{"compound": "monoclinic boron carbide", "space_group": "Cc, monoclinic", "method": "HSE06", "calculated min. direct gap [eV]": 3.95, "lab value": "B4C (R-3m): band gap 2.09 eV (boron carbide, exact stoichiometry not stated; later revised value)"}
{"compound": "monoclinic LuMnSiO₅", "space_group": "C2/c, monoclinic", "method": "HSE06", "mean AM spin splitting at the HSE06 level [eV]": 0.078}
{"compound": "Ba3Ni3As4", "space_group": "C2", "method": "r2SCAN", "density ρ [g/cm3]": 5.76, "energy relative to the most stable decomposition products [meV/atom]": 59, "cohesive energy of the solid [eV atom⁻¹]": 4.01, "N(E_F) [per eV per atom]": 0.43}
{"compound": "orthorhombic Pt₂In₃Al₂", "space_group": "Immm, orthorhombic", "system": "(121) facet", "method": "r2SCAN", "surface energy [J/m2]": 0.8}
{"compound": "monoclinic GeIr₂O₇", "space_group": "C2/c, monoclinic", "method": "r2SCAN+rVV10", "E_f [eV atom⁻¹]": -1.1}
{"compound": "trigonal Hf₂Co₃Al", "space_group": "P-3m1, trigonal", "system": "double counting: fixed, kelvin: 600", "method": "r2SCAN+DMFT at 600 K with a fixed double counting, paramagnetic", "E_g (DMFT, paramagnetic) [eV]": 0.0}
{"compound": "monoclinic InRhTiO₅", "space_group": "P2₁/c, monoclinic", "method": "r2SCAN", "calculated energy gap [eV]": 1.6}
{"compound": "monoclinic Co₂NBr", "space_group": "C2, monoclinic", "method": "r2SCAN+rVV10", "mean atomic volume [Å³ per atom]": 15}
{"compound": "monoclinic BaSrPb₂Sn₂", "space_group": "P2/m, monoclinic", "method": "r2SCAN", "shear modulus G [GPa]": 19, "Young's modulus of elasticity [GPa]": 48}
{"compound": "Na2IrO4", "space_group": "Pbca", "method": "HSE06", "density ρ [g/cm3]": 5.94, "energy relative to the most stable decomposition products [meV/atom]": 86}
{"compound": "monoclinic Na₂ZnBe₂O₄", "space_group": "Cm, monoclinic", "method": "r2SCAN", "B_0 [GPa]": 60}
{"compound": "cubic lithium sulfide", "method": "diffusion Monte Carlo on cohesion (with LDA's fixed nodes)", "diffusion Monte Carlo cohesive energy [eV atom⁻¹]": 3.59, "lab value": "cohesive energy 250.8 kcal/mol, or 3.625 eV per atom (antifluorite)"}
{"compound": "Ti2O", "space_group": "Pnnm", "method": "r2SCAN", "B_0 [GPa]": 197}
{"compound": "AlOsO4", "space_group": "I41md", "method": "r2SCAN", "mean atomic volume [Å³ per atom]": 10}
{"compound": "Nb7B2", "space_group": "I4/mmm", "method": "r2SCAN", "density ρ [g/cm3]": 8.00, "energy relative to the most stable decomposition products [meV/atom]": 268, "cohesive energy of the solid [eV atom⁻¹]": 6.51, "N(E_F) [per eV per atom]": 0.78}
{"compound": "orthorhombic Bi₄TeS₅", "space_group": "Pnma, orthorhombic", "method": "r2SCAN+rVV10", "E_f [eV atom⁻¹]": -0.4}